According to PBE+D3(BJ), Mg3CdPb2O8 in R-3m (remark: doubtful: it includes the strain energy of another functional's geometry) has an excess enthalpy over a mechanical mixture of Fd-3m Cd2PbO4 and Fd-3m Mg2PbO4 of 29.98 meV/atom.